Calculated properties

| Crystal | Space group | System | Method | Remark | Result |
|---|---|---|---|---|---|
| NiSi | #62 | freestanding NW (wire axis ∥ [001], D = 0.57 nm), 12-atom Ni₆Si₆ repeat unit | RPBE on rescaled r2SCAN geometries | this method missed its lab check on elements' work functions; partly reconstructed from the ideal cut | workfunction ϕ 4.34 eV |
| S/Ni(100) with 16.7 S atoms nm⁻² adsorbed on the originally clean surface | - | cell area 0.96 nm² | r2SCAN+rVV10 | a rebuilt layer, which a real surface needn't reach; its electronic state is in doubt; this method missed its lab check on level shifts | electronic work function 5.29 eV; change in surface work function compared with the surface before modification 0.24 eV |
| single Pt atom on freestanding 1T-TiS₂ monolayer with two S vacancies at nearest sites on opposite faces | - | adatom at its adsorption site, supercell with 46 sheet atoms | r2SCAN+rVV10 | - | work function on the side with the atom 5.54 eV |
| CoAl | #221 | freestanding NW (wire axis ∥ [110], D = 0.93 nm), 24-atom Al₁₂Co₁₂ repeat unit | r2SCAN on rescaled PBEsol geometries | this method missed its lab check on elements' work functions | workfunction ϕ 4.14 eV |
| an adlayer of NH on Si-terminated hexagonal MoSi2(10-11) | - | 1.07 nm² cell | rev-vdW-DF2 | the surface itself rearranges; lies above a mixture of thinner and denser layers in rev-vdW-DF2; may be far too high, as forms that rebuild the surface were set aside | work function of the adsorbate-covered surface at 16.9 per nm² 2.59 eV; layer-averaged Bader charge of the adsorbates at a surface density of 16.9 nm⁻² -1.45 e |
| Ni₂Si | #62 | freestanding NW (wire axis ∥ [001], D = 0.48 nm), 12-atom Ni₈Si₄ repeat unit | RPBE on rescaled r2SCAN geometries | this method missed its lab check on elements' work functions | workfunction ϕ 4.55 eV |
| CuAl₂ | #140 | freestanding NW (wire axis ∥ [100], D = 0.6 nm), 12-atom Al₈Cu₄ repeat unit | DFT (r2SCAN) | this method missed its lab check on elements' work functions; partly reconstructed from the ideal cut | workfunction ϕ 4.18 eV |
| Ti(0001) substrate with a pseudomorphic Mo coating | - | 2 ML film | r2SCAN+rVV10 | the slab's magnetism may be an artefact | electronic work function (EWF) 4.42 eV; nearest-neighbour distance between first-layer atoms and substrate Ti atoms 2.65 Å; absolute Hirshfeld spin moment per atom of the top layer 0.00 μB; first moment of the top layer's d-projected DOS relative to EF -0.13 eV |
| pseudomorphic Au on clean Ti-terminated TiN(111) | - | 1 ML | r2SCAN+rVV10 | the slab's magnetism may be an artefact | electronic work function (EWF) 4.37 eV; nearest-neighbour distance between first-layer atoms and substrate Ti atoms 2.76 Å; average Bader charge of the first-layer atoms -0.60 e; absolute Hirshfeld spin moment per atom of the top layer 0.00 μB; first moment of the top layer's d-projected DOS relative to EF -4.33 eV |
| adlayer of atomic Cl on Si-terminated IrSi(011) (axes b < a < c) | - | A = 1.57 nm² | rev-vdW-DF2 | the surface itself rearranges | work function of the adsorbate-covered surface at 11.4 per nm² 5.97 eV; layer-averaged Bader charge of the adsorbates at a surface density of 11.4 nm⁻² -0.53 e |
| pseudomorphic Zr on W(100) | - | 3 monolayers | r2SCAN+rVV10 | the slab's magnetism may be an artefact | electronic work function (EWF) 4.08 eV; nearest-neighbour distance between first-layer atoms and substrate W atoms 2.91 Å; average Bader charge of the first-layer atoms 0.78 e; absolute Hirshfeld spin moment per atom of the top layer 0.58 μB; first moment of the top layer's d-projected DOS relative to EF 1.46 eV |
| clean Ru(0001) surface | - | full inhibitor layer of methanethiol (bound by MeSH → CH3S* + ½ H2), 1.57 nm² periodic slab, molecular surface concentration 6.3 nm⁻² | r2SCAN+rVV10 | - | vacuum level relative to the Fermi level, E_vac − EF 3.05 eV |
| PhEt overlayer on Mo(111) | - | 1.55 nm² cell, PhEt: ethylbenzene | rev-vdW-DF2 | - | work function of the adsorbate-covered surface at 3.9 per nm² 3.07 eV; layer-averaged Bader charge of the adsorbates at a surface density of 3.9 nm⁻² -0.53 e |
| adsorbed layer of CN on Si-terminated TaSi₂(101̄2) | - | A = 1.53 nm² | rev-vdW-DF2 | - | work function of the adsorbate-covered surface at 6.5 per nm² 6.96 eV; layer-averaged Bader charge of the adsorbates at a surface density of 6.5 nm⁻² -1.41 e |
| VSi₂ | #180 | free-standing (101̄0) slab, 0.74 nm thick,, atomic layers: 11, termination: Si on both faces, as-cut spacing to next Si layer: 0.64 Å | RPBE on rescaled r2SCAN geometries | this method missed its lab check on elements' work functions | workfunction ϕ 4.31 eV |
| N(CH₃)₂-covered Al/Sc-terminated Al₃Sc(111) | - | A = 1.16 nm² | rev-vdW-DF2 | the surface itself rearranges | work function of the adsorbate-covered surface at 6.0 per nm² 3.31 eV; layer-averaged Bader charge of the adsorbates at a surface density of 6.0 nm⁻² -0.74 e |